HSE06 on r²SCAN+rVV10 geometries gives P42/nmc tetragonal Hf0.5Zr0.5O2 containing 6.25% silicon on the metal sites (zero stress, one Hf15Zr15Si2O64 special quasirandom structure (SQS)) (remark: the same calculation in r2SCAN+rVV10 missed its lab check; the tetragonal cell is distorted, and is tetragonal only on average) a total energy relative to the ferroelectric orthorhombic phase (Pca21) of -19.6 meV per formula unit.
r2SCAN predicts that antipolar Pbca-Hf0.5Zr0.5O2 with 6.25% of the host cations replaced by aluminum and 1.56% of the oxygen sites left vacant to compensate (in-plane cell vectors of the polar phase's (111) plane scaled by +1% biaxial strain, own orientation of lowest energy, one special quasi-random Hf15Zr15Al2O63 cell) (remark: not checked against measurements) has a relative energy with respect to the ferroelectric Pca2_1 film of 5.6 meV per formula unit.
one-shot HSE06 on r²SCAN+rVV10 orbitals and geometries gives a free-standing (010) film of 6 cation layers cut from polar orthorhombic (Pca21) Hf0.5Zr0.5O2 (polar axis c, Hf and Zr in alternate planes, 2×1 cell, bare) (remark: not checked against measurements; the k-mesh can miss a band edge) an EA (bulk band edge, mean of both faces) of 3.35 eV.
r2SCAN predicts that a single H substituting for one O in amorphous In–Ga oxide of composition In:Ga = 2:1 (remark: a learned potential made the glass; not checked against measurements) has a SD over sites of the vacancy-filling reaction energy per H atom, H2 gas as source, charge 0 before and +1 after filling, EF = E_CBM of 0.20 eV and a SD over sites of the vacancy-filling reaction energy per H atom, H2 gas as source, charge +2 before and +1 after filling, EF = E_CBM of 0.48 eV.
HSE06 predicts that interstitial fluorine in amorphous indium zinc oxide (In:Zn = 1:3) (site of a twofold-coordinated fluoride anion at charge -1, F–Zn distances of 1.96 and 2.31 Å, Fermi energy at the conduction band edge, with respect to ½F2) (remark: a learned potential made the glass; not checked against measurements; one site in one model) has a charged-state formation energy (q = -1) of -2.44 eV.
r2SCAN gives an N dangling bond (backed by two Si) with added H near the interface of SiO2 on Si3N4 (model 2) (1.2 Å into the amorphous Si3N4 from interface 2) (remark: one site in one model; shallow levels aren't counted; a lower structure may be missing) a stable charge state q for any EF in the a-Si3N4 gap of 0.00 e.
RPBE//rev-vdW-DF2 gives the reaction Nb(N(CH3)2)5(g) + 4 SiH3Cl(g) → NbSi2(s) + 5 CH3NCH2(g) + 2 SiCl2(g) + 17/2 H2(g) (remark: this method missed its lab check, putting depositions too far uphill) a reaction energy (electronic) of 5.70 eV, a Gibbs free energy change at 200 °C for gaseous reactants and products each at 1 bar of -2.33 eV, a Gibbs free energy change at 300 °C for gaseous reactants and products each at 1 bar of -3.76 eV and a Gibbs free energy change at 400 °C for gaseous reactants and products each at 1 bar of -5.20 eV.
rev-vdW-DF2 gives cyclo[C(C(CH)(CH3))CHCHC(CH3)(O)CHCH] adsorbed on Ru(10-11) (remark: this method missed its lab check) a formation energy relative to CH4(g), H2O(g) and H2(g) of 7.02 eV.
r²SCAN+rVV10 gives the reaction HBr(g) → Br(surface) + 1/2 H2(g) on clean Pt(111) surface after uptake of 15.0 Br atoms/nm² (periodic surface cell, 0.80 nm² in area) (remark: this method missed its lab check; a rebuilt layer, which a real surface needn't reach; r2SCAN+rVV10's magnetism here may be an artefact) a ΔEr averaged over coverage from 0 to this value of -0.55 eV.
r²SCAN on r²SCAN+rVV10 geometries predicts that intact adsorbed acetic acid on clean, distorted cubic TaN(100) surface (surface coverage 0.65 nm⁻²) (remark: the thin slab distorts; the surface is metastable, as it has a lower form; at best metastable, as a reacted form is lower) has a work function (WF) of the surface with the adsorbed species of 3.11 eV.
r²SCAN+rVV10 predicts that vacancy-compensated Y-doped HfO2 (monoclinic, P21/c) with 6.25% Y on cation sites and 1.56% vacancies on O sites (in-plane cell vectors of the polar phase's (001) plane scaled by +3% biaxial strain, own orientation of lowest energy, one special quasi-random Hf30Y2O63 cell) (remark: not checked against measurements) has a tr(ε^S)/3 (static, relative) of 17.6, a low-frequency clamped dielectric constant normal to the film, long and twofold axes in-plane of 19.2, a tr(ε∞)/3 of 4.50, a minimum principal static dielectric constant (clamped, constant strain) of 15.1, an intermediate principal low-frequency dielectric constant at constant strain, ionic plus electronic of 18.3 and a greatest principal value of the static relative permittivity tensor at zero strain change of 19.4.
ωB97X-D3(BJ) gives the gas-phase formation of MoO(CH3O)Cl3 and HCl from MoOCl4 and CH3OH by protonolysis a Mo-O bond length in the first product (bond formed by the reaction) of 1.82 Å, a first-product Mayer bond order for the newly created Mo–O bond of 1.12, a Hirshfeld partial charge on the Mo atom of the first product of 0.86 e, a new H–Cl bond length in the second product of 1.28 Å and a BO_Mayer(H–Cl) of the new bond in product 2 of 0.99.
r2SCAN gives H_i defect in amorphous In-Ga-Zn oxide, cation ratio In:Ga:Zn = 2:1:3 (averaged over O sites with 2 In + 1 Ga neighbours) (remark: a learned potential made the glass; not checked against measurements) an E − ⟨E⟩ over O sites at q = +1 of -0.10 eV.
r²SCAN on HSE06 geometries gives the C self-interstitial in zinc-blende silicon carbide (3C polytype, charge 0, spin 1, about D2d symmetry, nucleus: Si with 4 C at 1.85 to 1.89 Å, 4.37 Å from the atom with the most spin, mean of 8 alike) an integrated spin magnetization in the atom's Voronoi volume of 0.011 electrons.
r2SCAN predicts that cubic lanthanum thallium carbide (La3TlC) in Pm-3m has a cell parameter a of 5.247 Å.
r2SCAN predicts that the Fd-3m silicon host with gallium impurities at 3.12% occupancy of the Si site (1.5×10²¹ cm⁻³) (without spin-orbit coupling, periodic arrangement of neutral dopant atoms, undoped bulk r2SCAN cell dimensions) (remark: not checked against measurements) has a height of the valence-band maximum (VBM) above the Fermi energy of 0.367 eV and an E_CBM − EF of 1.046 eV.